Calculated properties

AgCu2AsSe4 in P-42m by AM05 => mean atomic volume 20.3 A^3/atom
NbSiSe in P4/nmm, No. 129, +0.8% isotropic strain within the (001) plane by r2SCAN+D3(BJ) => calculated Eg 0.00 eV
W₂NiAg in Pmm2, No. 25, at 4 GPa by PBEsol+DMFT => largest screened d-shell local moment in the paramagnetic phase 0.085 Bohr magnetons, largest instantaneous d-shell magnetic moment 1.049 Bohr magnetons, quasiparticle mass enhancement 1.145
K2AgRhCl6 in Fm-3m by r²SCAN => orientationally averaged effective hole mass (harmonic average) 2.496 mₑ
In4N2PAs in Pmm2, at 3 GPa by PET-OMAD-S (machine-learned potential) => mean atomic volume 19.9 A^3/atom
Cu₂GeTe₃ in Cc, No. 9 by MS1 (remark: doubtful: it includes the strain energy of another functional's geometry) => formation enthalpy -0.09 eV atom⁻¹ [expt.: Cu2GeTe3 (phase not stated): formation enthalpy -92 kJ/mol (298 K, EMF)]
15R-ZnS in R3m, +1.5% uniaxial strain along [0001] by GGA-PBEsol => orientationally averaged effective hole mass (harmonic average) 0.420 mₑ, energy relative to the unstrained structure 1.554 meV atom⁻¹, axial stress under uniaxial loading (tensile positive) 1.882 GPa [expt.: unstrained ZnS (phase not stated): hole mass 0.58 m_e]
ordered Al₀.₈₇₅In₀.₁₂₅As in P-3m1, No. 164 by MS-PBEl => mean atomic volume 18.9 A^3/atom